Computed values

trigonal TlNbTe2 (space group P-3m1) | DFT (r2SCAN) | net moment 0.00 μB per atom